Simulation summary

| crystal | symmetry | functional | remark | result | expt. |
|---|---|---|---|---|---|
| TlVF<sub>3</sub> | Pm-3m | r²SCAN+rVV10 | - | V/N 14.3 Å³/atom | - |
| CsRbNb<sub>2</sub>O<sub>6</sub> | P-1 | r2SCAN | - | shear modulus 17 GPa; E 43 GPa | - |
| CsZnH<sub>3</sub> | P6<sub>3</sub>/mmc | r2SCAN | - | net spin moment 0.00 μB/atom | - |
| Tl4WO5 | I-4 | r2SCAN | - | mass density 7.93 g/cm3; formation energy with respect to competing phases 24 meV per atom; atomization energy per atom 4.46 eV atom⁻¹ | - |
| CaAl2Si2-type BaMg<sub>2</sub>As<sub>2</sub> | - | r²SCAN+rVV10 | - | computed smallest direct gap 2.04 eV | - |
| K2NiCl6 | Fm-3m | r²SCAN+rVV10 | - | V/N 23.5 Å³/atom | - |
| Na<sub>2</sub>Ba<sub>2</sub>Ir<sub>2</sub>O<sub>9</sub> | P-3m1 | r2SCAN | - | mass density 7.05 g/cm3; formation energy with respect to competing phases 15 meV per atom; atomization energy per atom 4.77 eV atom⁻¹ | - |
| tungsten sulfide selenide | R-3m | r²SCAN+rVV10 | - | formation energy -0.74 eV atom⁻¹ | - |
| Ti5Bi3 | P63/mcm | PBEsol | - | formation energy -0.15 eV atom⁻¹ | - |
| CsCoFeO<sub>4</sub> | P312 | r²SCAN+U fit to orders, Monte Carlo | - | Néel temperature T<sub>N</sub> from a fit to the energies of magnetic orderings 1376 K | - |
| Ce-Pd-Al compound CePd3Al6 | No. 191 | PBE | - | net spin moment 0.07 μB/atom | - |
| LiMnRe3O12 | R3 | r²SCAN+U | - | formation energy -1.99 eV atom⁻¹ | - |
| silver metaantimonate | P-31c | HSE06 | - | computed E<sub>g</sub> 1.75 eV | AgSbO3 (phase not stated): band gap 2.3 eV |
| Mg<sub>2</sub>VMoO<sub>6</sub> | R3 | r2SCAN | - | mass density 4.65 g/cm3; atomization energy per atom 5.65 eV atom⁻¹ | - |
| ZrNb<sub>2</sub>Fe<sub>3</sub>C | I4<sub>1</sub>/amd | r2SCAN | - | formation energy -0.28 eV atom⁻¹ | - |
| MnFeF<sub>5</sub> | C222<sub>1</sub> | r²SCAN+U | - | mass density 3.93 g/cm3; formation energy with respect to competing phases 8 meV per atom | - |
| Ba(OH)Cl·2H2O | P4/nmm | PBEsol | - | net spin moment 0.00 μB/atom | - |
| InAlCl<sub>4</sub> | Pnma | G0W0 from r²SCAN | - | computed minimum direct gap minus fundamental gap from G0W0, excluding exciton binding 0.07 eV | - |
| Pb<sub>2</sub>Bi<sub>2</sub>Te<sub>5</sub> | P-3m1 | r²SCAN+rVV10 | - | K<sub>0</sub> 34 GPa | - |
| NaTl<sub>2</sub>InF<sub>6</sub> | Fm-3m | r2SCAN | - | computed smallest direct gap 4.77 eV | - |
| demicheleite-(Br) (bismuth sulfide bromide) | - | HSE06 | - | computed E<sub>g</sub> 2.68 eV | band gap 1.88 eV (SbSI type) |
| LiCrAs | P4/nmm | r2SCAN | - | V/N 17.6 Å³/atom | - |
| Zn<sub>3</sub>(SO<sub>4</sub>)<sub>2</sub>(TeO<sub>3</sub>) | P1 | r2SCAN | - | net spin moment 0.00 μB/atom | - |
| Cs<sub>3</sub>FeCl<sub>5</sub> | Cmcm | r²SCAN+U+rVV10 | - | largest atomic magnetic moment 3.56 μB; spontaneous magnetization 0.00 T; E(lowest non-FM order) − E(FM) -2 meV per magnetic atom | - |
| Ce<sub>3</sub>Ga | Pm-3m | PBE | - | formation energy -0.25 eV atom⁻¹ | - |
| hexagonal FeGe | P6/mmm | r2SCAN | - | formation energy 0.01 eV atom⁻¹ | - |
| Li7CuFe2O10 | C2/m | r²SCAN+U | the magnetic order is undecided | largest atomic magnetic moment 2.55 μB; spontaneous magnetization 0.14 T; E(lowest non-FM order) − E(FM) -6 meV per magnetic atom | - |
| Ca<sub>2</sub>Mn<sub>3</sub>O<sub>8</sub> | C2/m | r²SCAN+rVV10 | - | mass density 4.20 g/cm3; formation energy with respect to competing phases -26 meV per atom; atomization energy per atom 5.47 eV atom⁻¹ | - |
| CsVO3 | Pbcm | r2SCAN | - | K<sub>0</sub> 25 GPa | bulk modulus 62.9 GPa (single crystal, linear P-V fit, diamond-anvil single-crystal XRD) |
| CuFeO(SO<sub>4</sub>) | C2/c | r²SCAN+U | - | computed E<sub>g</sub> 0.76 eV | - |
| uranium zinc phosphide UZn3P3 | No. 194 | PBE | - | formation energy -0.42 eV atom⁻¹ | - |
| Ba<sub>2</sub>Eu<sub>2</sub>Bi<sub>2</sub>O | I4/mmm | r²SCAN+rVV10 | - | formation energy -1.79 eV atom⁻¹ | - |